DFT results

Au (100) (Fm-3m) deposited on ZnGa2Se4 (001) (I-4) was studied in r2SCAN+rVV10 (remark: this method failed a lab check: work of separation), where its work of separation equals 1.21 J/m².
a Pt contact on Ge (001) was studied in r2SCAN with HSE06 band edges, where its electron barrier equals 0.597 eV and its hole barrier equals 0.0561 eV. Experimentally, Pt on Ge has a Schottky barrier for electrons of 0.58 eV (n-type, I-V).
the 2D heterostructure ZrSSe/BiBrTe was studied in r2SCAN+rVV10 with HSE06 band edges (remark: this method failed a lab check: barrier for holes), where its hole barrier from the lower sheet into the upper equals 0.344 eV.
Within r2SCAN+rVV10 with HSE06 band edges, Fm-3m BaF2(111) on Fm-3m K2S(111) is found to have a valence offset (film less substrate) of -4.55 eV and a conduction offset (film less substrate) of 0.925 eV.
Within r2SCAN+rVV10, Au (110) (Fm-3m) deposited on BaGeF6 (11-20) (R-3m) (remark: this method failed a lab check: work of separation) is found to have a work of separation of 0.375 J/m².
Within r2SCAN+rVV10 with HSE06 band edges, Fm-3m LaBi(100) on P42/mnm SnO2(110) (remark: this method failed a lab check: a barrier's change between two metals on one substrate) is found to have an electron barrier of -0.247 eV and a hole barrier of 3.10 eV.
Within r2SCAN+rVV10, I41md NbP(103) on R-3c InF3(10-14), fit 2 (remark: this method failed a lab check: work of separation) is found to have a work of separation of 1.21 J/m².
Within r2SCAN+rVV10 with HSE06 band edges, an Al (111) (Fm-3m) contact to CuSbS2 (001) (Pnma) (remark: this method failed a lab check: a barrier's change between two metals on one substrate) is found to have an electron barrier of 0.299 eV and a hole barrier of 1.34 eV.
Pm-3m ScRh3(100) on I-4 Cu2ZnSnS4(100) was studied in r2SCAN+rVV10, where its shortest distance across equals 2.27 Å and its interface dipole equals 0.139 eV.
CaO (100) (Fm-3m)/PbTe (100) (Fm-3m) was studied in r2SCAN+rVV10 with HSE06 band edges, where its valence offset (film less substrate) equals -1.63 eV and its conduction offset (film less substrate) equals 3.30 eV.
Within r2SCAN+rVV10, the MgO (001) (rock salt structure)–In (101) interface (remark: this method failed a lab check: a work of adhesion's change between two substrates) is found to have a work of separation of 0.480 J/m², a work of adhesion (at most twice the metal's surface energy) of 0.475 J/m² and a contact angle of 94.6 degrees.
Within G₀W₀@r2SCAN (with r2SCAN's spin-orbit coupling added), CsK3Ge9 in I4mm is found to have a calculated least direct gap by G0W0 with spin-orbit coupling of 2.14 eV and a calculated excess of the least direct gap over the band gap by G0W0 with spin-orbit coupling of 0.13 eV.
Within r2SCAN meta-GGA, Pa2SnO2 in I4/mmm, no. 139 is found to have a volume of 19.2 Å³/atom.
Within r2SCAN meta-GGA, Pd3In7 in Im-3m, no. 229 is found to have a net magnetic moment of 0.00 μB/atom.
AuIn2 (111)/SnS2 monolayer was studied in r2SCAN+rVV10, where its unrelaxed work of separation equals 0.643 J/m², its spacing equals 2.38 Å, its work function of the contact equals 4.23 eV and its change of vacuum level on adding the sheet equals 0.913 eV.
Within r2SCAN+rVV10 with HSE06 band edges, a NiTe2 (0001) (P-3m1) contact to CdO (100) (Fm-3m) (remark: this method failed a lab check: a barrier's change between two metals on one substrate) is found to have an electron barrier of -0.183 eV and a hole barrier of 1.06 eV.